Computed values

rutile-type zirconium(IV) oxide [P42/mnm, #136] / rev-vdW-DF2 / total magnetic moment per atom 0.00 μ_B/atom
monoclinic Au2AgRbTe2 [C2/m, #12] / r2SCAN+rVV10 / total magnetic moment per atom 0.00 μ_B/atom
orthorhombic GeOHF [P212121, #19] / r2SCAN+D4 / total magnetic moment per atom 0.00 μ_B/atom
orthorhombic AgNbO3 (silver metaniobate) [Pnma, #62] / r²SCAN / total magnetic moment per atom 0.00 μ_B/atom
tetragonal PbCdYb2 [P4/mmm, #123] / r²SCAN / total magnetic moment per atom 0.00 μ_B/atom
Ti2Ga [P63/mmc] / r²SCAN / total magnetic moment per atom 0.25 μ_B/atom
monoclinic RhK3Ge [P21/m, #11] / r²SCAN / total magnetic moment per atom 0.00 μ_B/atom
orthorhombic Bi2LaTe [Cmcm, #63] / rev-vdW-DF2 / total magnetic moment per atom 0.00 μ_B/atom
hexagonal LiAlO2 (lithium aluminium oxide) [P63mc, #186] / r²SCAN / total magnetic moment per atom 0.00 μ_B/atom
NbPtP [P-6m2] / PBE / total magnetic moment per atom 0.00 μ_B/atom
trigonal IrO2 (iridium(IV) oxide) [P-3m1, #164] / vdW-DF3-opt2 / total magnetic moment per atom 0.00 μ_B/atom
tetragonal NaB5C [P4mm, #99] / r²SCAN / total magnetic moment per atom 0.00 μ_B/atom